## fluorobenzoic acid (C₇H₅FO₂) (P2₁, #4)
HSE06+D3 results
D_calc: 1.575 g/cm^3
avg. NN distance rNN: 1.147 Å
lattice parameter along the a axis: 3.822 Å
b lattice parameter: 6.135 Å
c-axis lattice parameter: 12.60 Å
lattice angle β of the conventional cell: 89.37 deg

## BeZn₆Se₇ (beryllium zinc selenide) (R3m, #160)
hybrid DFT (HSE06) results
D_calc: 5.077 g/cm^3
avg. NN distance rNN: 2.413 Å
lattice parameter along the a axis: 3.977 Å
c-axis lattice parameter: 68.35 Å
mean Be-site bond distance (CN = 4): 2.343 Å

## PdAg₄Zn₄ intermetallic (I4/mmm, #139)
DFT (r2SCAN) results
D_calc: 9.542 g/cm^3
avg. NN distance rNN: 2.720 Å
lattice parameter along the a axis: 8.668 Å
c-axis lattice parameter: 3.703 Å
mean Pd-site bond distance (CN = 12): 2.754 Å

## BaAl₂ZrO₆ (barium aluminum zirconium oxide) (R-3, #148)
DFT (r2SCAN) results
D_calc: 4.353 g/cm^3
avg. NN distance rNN: 1.993 Å
lattice parameter along the a axis: 5.147 Å
c-axis lattice parameter: 18.88 Å
mean Zr-site bond distance (CN = 6): 2.096 Å

## K2I3BrF2 (I4mm)
DFT (r2SCAN) results
D_calc: 3.707 g/cm^3
avg. NN distance rNN: 2.578 Å
lattice parameter along the a axis: 5.733 Å
c-axis lattice parameter: 15.72 Å
mean K-site bond distance (CN = 4): 2.881 Å

## Pr₂PdZnO₆ (praseodymium palladium zinc oxide) (R-3, #148)
DFT (PBEsol) results
D_calc: 7.673 g/cm^3
avg. NN distance rNN: 2.069 Å
lattice parameter along the a axis: 5.634 Å
c-axis lattice parameter: 12.98 Å
mean Pr-site bond distance (CN = 3): 2.256 Å

## BaCr3O4 (Cmmm)
DFT (r2SCAN) results
remark: not the ground state
D_calc: 4.660 g/cm^3
avg. NN distance rNN: 2.100 Å
lattice parameter along the a axis: 5.726 Å
b lattice parameter: 11.38 Å
c-axis lattice parameter: 3.907 Å
mean Cr-site bond distance (CN = 4): 2.001 Å

## Pd₄NiCoSn₂ intermetallic (Pmmm, #47)
DFT (r2SCAN) results
D_calc: 10.74 g/cm^3
avg. NN distance rNN: 2.718 Å
lattice parameter along the a axis: 3.923 Å
b lattice parameter: 3.924 Å
c-axis lattice parameter: 7.843 Å
mean Co-site bond distance (CN = 12): 2.730 Å

## C2S (Ca₂SiO₄) (P2₁/m, #11)
hybrid DFT (HSE06) results
D_calc: 3.097 g/cm^3
avg. NN distance rNN: 1.826 Å
lattice parameter along the a axis: 5.382 Å
b lattice parameter: 5.635 Å
c-axis lattice parameter: 6.423 Å
lattice angle β of the conventional cell: 108.5 deg
lab value: Ca2SiO4 (larnite, β, P21/c): density = 3.338 g/cm³ (298 K, X-ray diffraction)

## LuOPV (Pmma, #51)
DFT (r2SCAN) results
D_calc: 6.684 g/cm^3
avg. NN distance rNN: 2.233 Å
lattice parameter along the a axis: 5.587 Å
b lattice parameter: 4.069 Å
c-axis lattice parameter: 5.965 Å
mean P-site bond distance (CN = 7): 2.794 Å

## Rh₃Al intermetallic (Pmmn, #59)
DFT (r2SCAN) results
D_calc: 10.15 g/cm^3
avg. NN distance rNN: 2.660 Å
lattice parameter along the a axis: 4.378 Å
b lattice parameter: 5.442 Å
c-axis lattice parameter: 4.610 Å
mean Rh-site bond distance (CN = 12): 2.689 Å
lab value: Rh3Al (phase not stated): density = 10.089 g/cm³ (X-ray)

## MgY₂Ag intermetallic (Amm2, #38)
DFT (r2SCAN) results
D_calc: 4.896 g/cm^3
avg. NN distance rNN: 3.058 Å
lattice parameter along the a axis: 4.806 Å
b lattice parameter: 3.681 Å
c-axis lattice parameter: 11.88 Å
shortest Ag–X distance (X any atom): 2.909 Å

## Ag7Mg (Fmmm)
DFT (r2SCAN) results
D_calc: 9.317 g/cm^3
avg. NN distance rNN: 2.888 Å
lattice parameter along the a axis: 5.776 Å
b lattice parameter: 8.261 Å
c-axis lattice parameter: 11.65 Å
mean Mg-site bond distance (CN = 12): 2.906 Å

## Mg4PbP2Sb2 (P4/mmm)
DFT (r2SCAN) results
D_calc: 4.194 g/cm^3
avg. NN distance rNN: 2.680 Å
lattice parameter along the a axis: 4.543 Å
c-axis lattice parameter: 11.70 Å
mean first-shell distance at the Sb site: 3.027 Å

## TaNb3B4 (Pm-3m), -1.6% uniaxial strain along [110]
DFT (r2SCAN) results
D_calc: 8.633 g/cm^3
avg. NN distance rNN: 2.290 Å
shortest B–neighbor distance in the first coordination shell: 2.290 Å
maximum distance from B to its first-shell neighbors: 2.305 Å
average transverse strain: 0.425 %

## FeCoPtMn₅ intermetallic (Pmm2, #25)
DFT (PBEsol) results
remark: doubtful
D_calc: 10.75 g/cm^3
avg. NN distance rNN: 2.461 Å
lattice parameter along the a axis: 3.565 Å
b lattice parameter: 3.571 Å
c-axis lattice parameter: 7.091 Å
mean Mn-site bond distance (CN = 12): 2.518 Å